{"compound": "Sn2SiGeO8", "space_group": "Pm", "method": "DFT-r2SCAN", "remark": "doubtful: it includes the strain energy of another functional's geometry", "E_f [eV per atom]": -2.03}
{"compound": "RuCo2NiSi8", "space_group": "P2/m", "method": "PET-OMat-S (machine-learned potential)", "E_f [eV per atom]": -0.39}
{"compound": "HgGa2Te4", "space_group": "I-42m", "method": "DFT-r2SCAN", "E_f [eV per atom]": -0.36}
{"compound": "Ni3Sn2Sb2", "space_group": "C2/m", "method": "MACE-MPA-0 (machine-learned potential)", "E_f [eV per atom]": -0.21}
{"compound": "rock-salt NbC", "space_group": "Fm-3m", "method": "DFT-r2SCAN", "remark": "doubtful: it includes the strain energy of another functional's geometry", "E_f [eV per atom]": -0.70, "observed": "formation enthalpy = -33.2 kcal/mol (298 K)"}
{"compound": "FeGeSi", "space_group": "Ima2", "method": "SevenNet-0 (machine-learned potential)", "E_f [eV per atom]": -0.22}
{"compound": "WMoN2", "space_group": "P-3m1", "method": "DFT-r2SCAN", "E_f [eV per atom]": -0.38}
{"compound": "Sc2Sb2Se3Te3", "space_group": "Pm", "method": "SevenNet-0 (machine-learned potential)", "E_f [eV per atom]": -0.80}
{"compound": "Hf4NbC5", "space_group": "I4/mmm", "method": "PET-OMat-S (machine-learned potential)", "E_f [eV per atom]": -0.92}
{"compound": "Zr2Ti2NbN5", "space_group": "C2/m", "method": "MACE-MPA-0 (machine-learned potential)", "E_f [eV per atom]": -1.57}
{"compound": "InAlCTe", "space_group": "R3m", "method": "DFT-PBEsol", "E_f [eV per atom]": 0.34}
{"compound": "Y2TaNbO8", "space_group": "C2", "method": "DFT-PBE", "E_f [eV per atom]": -3.22}
{"compound": "Pb4SOSeTe", "space_group": "P2/m", "method": "DFT-PBE", "E_f [eV per atom]": -0.50}
{"compound": "Ba2CaNBi", "space_group": "P4/mmm", "method": "PET-OMAD-S (machine-learned potential)", "E_f [eV per atom]": -0.86}
{"compound": "LiAgTa2O6", "space_group": "R32", "method": "SevenNet-l3i5 (machine-learned potential)", "E_f [eV per atom]": -2.32}
{"compound": "1T-TaS2", "system": "2D form, 1-layer", "method": "r2SCAN+rVV10", "remark": "doubtful: it includes the strain energy of another functional's geometry", "E_f [eV per atom]": -1.16}
{"compound": "Hf3S5Se", "space_group": "Cm", "system": "2D form, 1-layer", "method": "vdW-DF-cx", "remark": "doubtful: it includes the strain energy of another functional's geometry", "E_f [eV per atom]": -1.64}
{"compound": "Sn3SSe5", "space_group": "Cm", "method": "PET-OMAD-S+D3(BJ) (machine-learned potential)", "E_f [eV per atom]": -0.40}
{"compound": "Sn2GeCSi8", "space_group": "Cm", "method": "DFT-r2SCAN", "E_f [eV per atom]": 0.35}
{"compound": "NbMoSe4", "space_group": "Cm", "method": "r2SCAN+D3(BJ)-ATM", "E_f [eV per atom]": -0.86}
{"compound": "Cs2InAlBrCl5", "space_group": "I4mm", "method": "SevenNet-0+D3(BJ) (machine-learned potential)", "E_f [eV per atom]": -1.76}
{"compound": "H4MnO2Br2", "space_group": "C2/m", "method": "TPSS", "remark": "doubtful: it includes the strain energy of another functional's geometry", "E_f [eV per atom]": -0.93}
{"compound": "RhPtAl2", "space_group": "P4/mmm", "method": "DFT (LDA)", "E_f [eV per atom]": -1.03}
{"compound": "Pd3PtSiGe3", "space_group": "Imm2", "method": "PET-OMAD-S (machine-learned potential)", "E_f [eV per atom]": -0.48}